First-principles data

Calculations on In4SbAs3 (space group Pmn2_1) with hybrid DFT (HSE06) yield a net moment of 0.0 μB/atom. Calculations on alpha-aluminium sulphide with r2SCAN+rVV10 yield a net moment of 0.0 μB/atom. Calculations on ZrHf2C3 (space group Immm) with DFT (r2SCAN) yield a net moment of 0.0 μB/atom. With HSEsol, we obtain for MgLa2SiO6 (space group R-3) a net moment of 0.0 μB/atom. Calculations on CuSc2S (space group Cmcm) with r2SCAN+rVV10 yield a net moment of 0.0 μB/atom. With DFT (r2SCAN), we obtain for Cd12Hg2Au6Pd5Rh2 (space group Cmmm) a net moment of 0.0 μB/atom. Calculations on CsCdAl2As3 (space group P42/mmc) with DFT (r2SCAN) yield a net moment of 0.0 μB/atom. Calculations on Ta6Ni16Ga4Ge3 (space group I4/mmm) with DFT (r2SCAN) yield a net moment of 0.0 μB/atom. With r2SCAN+rVV10, we obtain for SnBa2Te4 (space group P2_1/m) a net moment of 0.0 μB/atom. Calculations on NbTaSi4 (space group P6_222) with r2SCAN+rVV10 yield a net moment of 0.0 μB/atom. Calculations on Ge7V3O20 (space group Cmmm) with r2SCAN+U (remark: the magnetic order is undecided) yield a net moment of 0.1 μB/atom. Calculations on G-phase Ni16Fe6Si7 with DFT (r2SCAN) yield a net moment of 0.8 μB/atom.